Calculated properties

| formula | space group | theory | result |
|---|---|---|---|
| BaMg2Ge2 | I4/mmm | DFT-r2SCAN | Bader partial charge averaged over Ba sites 1.22 e; Bader partial charge averaged over Mg sites 1.48 e; Bader partial charge averaged over Ge sites -2.09 e |
| Y4PdGa12 | Im-3m | DFT-r2SCAN | 4p-projected electron count per Ga site in the occupied bands 2.0; Ga 4p-band center vs. E_F (occupied states) -3.43 eV |
| ScNpO3 | Pnma | r2SCAN shifted to the HSE06 gap | RI (long-wavelength limit) 2.21; electronic part of the relative permittivity (ε_el) 4.87; n at 589 nm 2.30; Δn(λ → ∞) 0.009; birefringence at 589 nm 0.006; Abbe number V_d 14 |
| TlPrMo2O8 | P4/nnc | DFT-r2SCAN | K/μ 1.86; compressional wave velocity 3.91 km s⁻¹; shear wave velocity 2.19 km s⁻¹; mean sound velocity v_m 2.44 km s⁻¹; Debye temperature (Θ_D) 288 K; amorphous limit of the lattice thermal conductivity 0.73 W m-1 K-1 |
| C26H24CoN10O4S4 | P-1 | r2SCAN+rVV10 | formation energy relative to the convex hull 237 meV/atom; cohesive energy 4.94 eV per atom; theoretical density 1.69 g/cm^3 |
| SrPdZnGa | R3m | DFT-r2SCAN | volume-normalised absorption cross-section of a small spherical particle in water over 400–700 nm 39 μm²/μm³; volume-normalised absorption cross-section of a small spherical particle in water over 700–1350 nm 4.6 μm²/μm³ |
| Mn2Co2RhPtAl2 | P-4m2 | DFT-r2SCAN | local magnetic moment on Mn 3.46 μ_B; local magnetic moment on Rh 0.25 μ_B; local magnetic moment on Pt 0.19 μ_B; local magnetic moment on Al -0.09 μ_B |
| CuMg2O3 | Immm | r2SCAN+U | Cu-site V_zz 27.0 ×10²¹ V/m²; η of the EFG at Cu 0.07; modulus of the copper nuclear quadrupole coupling e²Qq/h 144 MHz; max. NQR freq. (Cu) 71.9 MHz; Mg-site V_zz -1.47 ×10²¹ V/m²; η of the EFG at Mg 0.15 |